Simulation summary

compound; symmetry; case; functional; theoretical band gap [eV]; experimental value
In2Al3GaAs4P2; Cm; -; GW (G0W0@r²SCAN); 1.55; -
LiRhS2; P-3m1; +4.5% shear strain between [0001] and [1-100]; HSE06; 1.82; -
CdSe; R3m; -; DSH; 1.74; CdSe (α, P63mc): band gap = 1.74 eV (298 K)
VAg; P4/nmm; -; HISS; 0.00; -
In2Al2P3Sb; R3m; -; GW (G0W0@r²SCAN); 1.34; -
HfSnS4; P3m1; +1.5% uniaxial strain along [1-100]; LDA; 1.00; -
TiNb2Pt; P42/mmc; -; MS1; 0.00; -
Hf2WC3; P-3m1; -; OFR2; 0.00; -
YCdInO4; R3m; -; SCAN0; 3.36; -
AsH; Cm; -; HSEsol; 0.72; -
B19 TiPt; Pmma; +3.38% shear strain between [100] and [010]; BEEF-vdW; 0.00; -
Au3NbSeTe3; R3m; -; TPSSh; 1.52; -